First-principles data

β-Ga₂O₃ (No. 12), nearest-neighbor Ca_{Ga}–F_{O} pair, charge +1, spin 1/2, on the O site with 3 Ga at a mean 1.91 Å and the Ga site with 6 O at a mean 2.00 Å, about C1 symmetry, nucleus: Ga with 6 O at 1.94 to 2.08 Å, 4.4 Å from the atom with the most spin by r2SCAN on HSE06 geometries → CQ(⁶⁹Ga) 11.7 MHz, Voronoi atomic spin population ρ 0.000 electrons
GaN, nearest-neighbor Fe_{Ga}–Zn_{Ga} pair, charge 0, spin 2, about C1 symmetry, nucleus: Ga with 4 N at 1.94 to 1.97 Å, 3.21 Å from the atom with the most spin by PBEsol on HSE06 geometries → CQ(⁶⁹Ga) 9.09 MHz, Voronoi atomic spin population ρ 0.014 electrons
monoclinic ZrO₂, nearest-neighbor F_{O}–Ga_{Zr} pair, charge -1, spin 1/2, on the O site with 3 Zr at a mean 2.09 Å, about C1 symmetry, nucleus: Ga with 3 O at 1.92 to 2.07 Å, part of the defect and with the most spin by PBEsol on HSE06 geometries (remark: this charge is never the stable one) → CQ(⁶⁹Ga) -19.7 MHz, Voronoi atomic spin population ρ 0.412 electrons